{"formula": "PbNb2O6 (lead metaniobate)", "sg": "C2/c, #15", "xc": "HSE06", "computed band gap [eV]": 4.0}
{"formula": "SrCdSn2O6", "sg": "P-1, #2", "xc": "HSE06", "computed band gap [eV]": 3.3}